Computed values

At the HSE06 level, an O vacancy near the amorphous Al₂O₃/β-Ga₂O₃(2̄01) interface (depth 6.0 Å in β-Ga₂O₃ (from interface 1)) (remark: one site in one model; shallow levels aren't counted) shows a preferred charge state for Fermi level at VBM (β-Ga₂O₃) of 2 e and a favoured charge state q at E_F = E_CBM of β-Ga₂O₃ of 0.00 e. At the HISS level, an O vacancy near the amorphous SiO₂/β-Ga₂O₃(010) interface (site 5.3 Å inside β-Ga₂O₃, measured from interface 1, coordinated by 3 Ga) (remark: one site in one model; shallow levels aren't counted) shows a preferred charge state for Fermi level at VBM (β-Ga₂O₃) of 2 e and a favoured charge state q at E_F = E_CBM of β-Ga₂O₃ of 0.00 e.